DFT results

formula & space group & method & result \\
\hline
VCrFeGa & F-43m, No. 216 & r2SCAN & V 3d electron count per atom (filled states) 3.9; band center ε_3d − EF of occupied V states -2.26 eV; Cr 3d electron count per atom (filled states) 5.2; band center ε_3d − EF of occupied Cr states -2.28 eV; Fe 3d electron count per atom (filled states) 6.7; band center ε_3d − EF of occupied Fe states -2.90 eV \\
LaEu3V4O16 & C222 & r2SCAN & Eu 4f electron count per atom (filled states) 6.1; band center ε_4f − E_VBM of occupied Eu states -0.91 eV; V 3d electron count per atom (filled states) 2.9; band center ε_3d − E_VBM of occupied V states -3.10 eV; O 2p electron count per atom (filled states) 4.7; band center ε_2p − E_VBM of occupied O states -2.05 eV \\
Sr₅Ge₂As & I4/mcm, No. 140 & r2SCAN & As 4p electron count per atom (filled states) 4.9; band center ε_4p − E_VBM of occupied As states -2.13 eV \\
CsPuSeF₂ & Cmcm, No. 63 & r2SCAN+rVV10 & Se 4p electron count per atom (filled states) 4.5; band center ε_4p − EF of occupied Se states -3.08 eV; F 2p electron count per atom (filled states) 5.6; band center ε_2p − EF of occupied F states -5.60 eV \\
(O2)FeF6 & P-1 & r2SCAN+rVV10 & Fe 3d electron count per atom (filled states) 5.5; band center ε_3d − E_VBM of occupied Fe states -4.30 eV; O 2p electron count per atom (filled states) 3.3; band center ε_2p − E_VBM of occupied O states -6.64 eV; F 2p electron count per atom (filled states) 5.4; band center ε_2p − E_VBM of occupied F states -1.89 eV \\
MnOF₂ & P2₁/c, No. 14 & r2SCAN+U & Mn 3d electron count per atom (filled states) 5.0; band center ε_3d − E_VBM of occupied Mn states -2.28 eV; O 2p electron count per atom (filled states) 3.9; band center ε_2p − E_VBM of occupied O states -5.80 eV; F 2p electron count per atom (filled states) 5.7; band center ε_2p − E_VBM of occupied F states -4.06 eV \\
Rb₃Ag₂CuCl₈ & C2/m, No. 12 & r2SCAN+U+rVV10 & Rb 4p electron count per atom (filled states) 6.0; band center ε_4p − E_VBM of occupied Rb states -9.19 eV; Ag 4d electron count per atom (filled states) 9.7; band center ε_4d − E_VBM of occupied Ag states -2.39 eV; Cu 3d electron count per atom (filled states) 9.4; band center ε_3d − E_VBM of occupied Cu states -3.43 eV \\